{"compound": "RbK₂BiSe₃", "space_group": "P2₁3", "method": "r2SCAN+rVV10", "average volume per atom [Å^3/atom]": 33.9}
{"compound": "Rb₂Cu₂PuSe₄", "space_group": "C2/m", "method": "r2SCAN+rVV10", "VBM-referenced center of mass of the occupied Pu 5f partial DOS [eV]": -1.45, "4p orbital population per Se atom (occupied states)": 4.8, "VBM-referenced center of mass of the occupied Se 4p partial DOS [eV]": -2.81}